Calculated properties

When the solute Co on the (100) surface of Cu (Fm-3m) (unreconstructed, with the step along [011], on the vicinal (9 -1 1) surface with terraces 11.4 Å wide, one Co per 7.6 Å of step, with Co in place of a step-edge Cu atom) is calculated with PBEsol, the Δz above the unrelaxed step-edge atoms is -0.16 Å, the in-plane offset Δx from the unrelaxed step edge in the step-down direction is -0.09 Å and the minimum Co-Cu distance is 2.40 Å.
When H atom adsorption on the (111) surface of aluminum (Al) (Fm-3m) (unreconstructed, with the B step (close-packed, with a triangular microfacet), on the vicinal (332) surface with terraces 13.1 Å wide, one H per 8.5 Å of step, with H at the step, bonded to 2 Al of the step's edge) is calculated with PBEsol, the Δz above the unrelaxed step-edge atoms is 0.90 Å, the in-plane offset Δx from the unrelaxed step edge in the step-down direction is 0.51 Å and the minimum H-Al distance is 1.83 Å.